Compound & System & Functional & Remark & Result \\
\hline
splitting of the silicon model compound SiH2(SiH3)-SiH3 at the Si-Si bond by the F⁻ anion in water & 1 further explicit water, etchant at 1 mol/L, associative path & ωB97M-V/SMD//B3LYP-D4 & this method missed its lab check; with so few waters the separated reactants lie too high, so the etchant seems too reactive & G_rel of the reactant complex (RC) at 25 °C, with the infinitely separated reactants set to zero 17.8 kJ/mol; free energy of the Si–F bond-forming transition state TS1 relative to the isolated reactants at 25 °C 23.5 kJ/mol; Gibbs free energy at 25 °C of adduct intermediate Int1 referenced to the infinitely separated reactants 11.9 kJ/mol; relative Gibbs energy of TS2 (Si-Si cleavage, 25 °C, separated reactants = 0) 51.2 kJ/mol; relative Gibbs energy ΔG of INT2 (bond cleaved, incoming group bound to the central atom, 25 °C, separated reactants as zero) 48.2 kJ/mol; G_rel of intermediate 3 (bond cleaved, new substituent on the central atom, 25 °C, zero at isolated reactants) 49.4 kJ/mol \\
aqueous oxidation of the Si-Si bond of SiH2(OH)-SiH2BH3⁻ (a cluster model of boron-doped silicon) by H2O2 & 3 additional explicit water molecules, 1 M etchant, stepwise oxidation & ωB97M-V/C-PCM//B3LYP-D4 & this method missed its lab check & G_rel of the reactant complex (RC) at 25 °C, with the infinitely separated reactants set to zero 17.6 kJ/mol; Gibbs free energy of the first transition state (Si-O bond formation and 3 H transfers) relative to the separated reactants at 25 °C 111.6 kJ/mol; G(adduct intermediate) − G(separated reactants) at 25 °C 95.4 kJ/mol; relative Gibbs energy of TS2 at 25 °C (forming Si–O, breaking Si–Si and O–O, 3 H transfers, separated reactants = 0) 122.5 kJ/mol; ΔG of the product complex vs. separated reactants (25 °C) -523.4 kJ/mol \\
water attack on the SiN_x model cluster Si(NH2)F2-NHSiH3 in the aqueous phase with rupture of the Si–N bond & pure water, 3 explicit water molecules added, via the associative pathway & ωB97M-V/SMD//B3LYP-D4 & this method missed its lab check & G_rel of the reactant complex (RC) at 25 °C, with the infinitely separated reactants set to zero 20.8 kJ/mol; free energy of the Si–O bond-forming transition state TS1 relative to the isolated reactants at 25 °C 34.0 kJ/mol; Gibbs free energy at 25 °C of adduct intermediate Int1 referenced to the infinitely separated reactants 21.6 kJ/mol; free energy of the hydrogen-transfer transition state TS2 with respect to the isolated reactants at 25 °C 39.2 kJ/mol; G(INT2, adduct) − G(separated reactants) at 25 °C 35.7 kJ/mol; Gibbs free energy change for forming the third intermediate (adduct) from the isolated reactants at 25 °C -34.4 kJ/mol \\
cleavage of the Ta–O bond by aqueous F⁻ in the TaO(OH)2-OTaO(OH)2 cluster model of Ta2O5 & 3 extra explicit H2O, [etchant] = 1 M, incoming ligand coordinates to the metal first & PBE0-D3(BJ)/SMD//B3LYP-D4 & this method missed its lab check; includes the metal's uptake of water; the metal may hold too few waters; forms with a further bridge, which can be much lower, were left out & G_rel of the reactant complex (RC) at 25 °C, with the infinitely separated reactants set to zero -41.7 kJ/mol; free energy of the Ta–F bond-forming transition state TS1 relative to the isolated reactants at 25 °C -21.6 kJ/mol; Gibbs free energy of the intermediate (bond intact, new non-water ligand on the metal) relative to the separated reactants at 25 °C -73.3 kJ/mol; Gibbs energy at 25 °C of the second transition state, where the tantalum–oxygen bond breaks, referenced to infinitely separated reactants -20.9 kJ/mol; ΔG of the product complex vs. separated reactants (25 °C) -49.9 kJ/mol \\
Si-C cleavage by F⁻(aq) in SiF3-CH(SiH3)2 (cluster model for SiC or SiCO) & with 3 extra explicit water molecules and 1 M etchant, via an associative route & ωB97M-V/SMD//B3LYP-D4 & this method missed its lab check & G_rel of the reactant complex (RC) at 25 °C, with the infinitely separated reactants set to zero 33.9 kJ/mol; Gibbs energy of the first transition state relative to the separated reactants (Si-F forms and Si-O forms, 25 °C) 78.9 kJ/mol; G(adduct intermediate) − G(separated reactants) at 25 °C -2.9 kJ/mol; Gibbs free energy change ΔG on going from the separated reactants to the second TS (Si–C scission and hydrogen transfer) at 25 °C 99.7 kJ/mol; ΔG of the product complex vs. separated reactants (25 °C) -98.3 kJ/mol \\
reaction of the F⁻ anion with the silicon nitride model compound Si(NH2)2F-NHSiH3 to break the Si–N bond under aqueous conditions & with 6 extra explicit water molecules and 1 M etchant, via an associative route & LC-ωPBE-D3(BJ)/SMD//B3LYP-D4 & this method missed its lab check & G_rel of the reactant complex (RC) at 25 °C, with the infinitely separated reactants set to zero 9.8 kJ/mol; free energy of the Si–O bond-forming transition state TS1 relative to the isolated reactants at 25 °C 41.6 kJ/mol; Gibbs free energy at 25 °C of adduct intermediate Int1 referenced to the infinitely separated reactants 33.3 kJ/mol; ΔG‡ of TS2 (2 H transfers) measured from the separated reactants at 25 °C 47.1 kJ/mol; G(INT2, adduct) − G(separated reactants) at 25 °C 39.7 kJ/mol; ΔG‡ for H transfer via TS3 measured from the separated reactants at 25 °C 42.5 kJ/mol \\
aqueous Si-N acid hydrolysis of Si(OH)3-NH2 (SiN cluster model) with H3O⁺ & with 6 extra explicit water molecules and 1 M etchant, via an associative route & ωB97M-V/SMD//B3LYP-D4 & this method missed its lab check & G_rel of the reactant complex (RC) at 25 °C, with the infinitely separated reactants set to zero -15.0 kJ/mol; free energy of the Si–O bond-forming transition state TS1 relative to the isolated reactants at 25 °C 2.4 kJ/mol; Gibbs free energy at 25 °C of adduct intermediate Int1 referenced to the infinitely separated reactants -18.2 kJ/mol; G(INT2, adduct) − G(separated reactants) at 25 °C -9.7 kJ/mol; Gibbs energy ΔG of the Si–N bond-breaking transition state TS3 at 25 °C referenced to infinitely separated reactants 6.5 kJ/mol; ΔG of the product complex vs. separated reactants (25 °C) -80.3 kJ/mol \\
splitting of the Si–Si bond of the Si model cluster SiH(SiH3)2-SiH3 by HF acting with HCl under aqueous conditions & microsolvated by 3 additional H2O, c(preassociated etchant) = 1 mol/L, direct path without an adduct & DLPNO-CCSD(T)/CBS//B3LYP-D4 plus ωB97M-V/SMD solvation & this method missed its lab check & G_rel of the reactant complex (RC) at 25 °C, with the infinitely separated reactants set to zero 31.4 kJ/mol; free energy of activation (ΔG‡) measured from the separate reactants for Si-Si bond rupture accompanied by Si-F bond formation and 2 hydrogen transfers at 25 °C 138.3 kJ/mol; ΔG of the product complex vs. separated reactants (25 °C) -45.2 kJ/mol \\
aqueous cleavage of the Si-O bond of Si(CH3)3-OSi(OH)3 (a cluster model of a silylated oxide or low-k film) by HF with acetic acid & 3 additional explicit water molecules, 1 M preassociated etchant, associative pathway & ωB97M-V/C-PCM//B3LYP-D4 & this method missed its lab check & G_rel of the reactant complex (RC) at 25 °C, with the infinitely separated reactants set to zero 14.3 kJ/mol; Gibbs free energy of the first transition state (Si-F bond formation and 2 H transfers) relative to the separated reactants at 25 °C 106.7 kJ/mol; G(adduct intermediate) − G(separated reactants) at 25 °C 104.7 kJ/mol; Gibbs free energy of TS2 (Si–O bond cleavage with 3 H transfers) relative to the separated reactants at 25 °C 112.1 kJ/mol; ΔG of the product complex vs. separated reactants (25 °C) 21.0 kJ/mol \\
aqueous oxidation of the Si-H bond of Si(BH3⁻)(SiH3)(OH)-H (a cluster model of silicon with boron) by H2O2 & one-step oxidation, [etchant] = 1 M, 3 extra explicit H2O & ωB97M-V/C-PCM//B3LYP-D4 & this method missed its lab check & G_rel of the reactant complex (RC) at 25 °C, with the infinitely separated reactants set to zero 21.5 kJ/mol; ΔG of the product complex vs. separated reactants (25 °C) -422.6 kJ/mol \\
aqueous oxidation of the Si-Si bond of SiH2(OH)-SiH2PH2 (a cluster model of phosphorus-doped silicon) by peracetic acid & 3 additional explicit water molecules, 1 M etchant, stepwise oxidation & LC-ωPBE-D3(BJ)/SMD//B3LYP-D4 & this method missed its lab check & G_rel of the reactant complex (RC) at 25 °C, with the infinitely separated reactants set to zero 15.5 kJ/mol; G(adduct intermediate) − G(separated reactants) at 25 °C 82.0 kJ/mol; G_rel of TS2 (Si–O formation, Si–Si and O–O scission, 25 °C, zero at isolated reactants) 100.0 kJ/mol; ΔG of the product complex vs. separated reactants (25 °C) -515.3 kJ/mol \\